{"compound": "Pd1 Ti7", "space_group": "I4/mmm, tetragonal", "method": "r²SCAN", "Pd-site Vzz [×10²¹ V/m²]": 0.62, "asymmetry parameter η of the Pd EFG tensor": 0.00, "unsigned quadrupole coupling constant (QCC) of Pd [MHz]": 9.82, "highest Pd NQR frequency [MHz]": 2.95}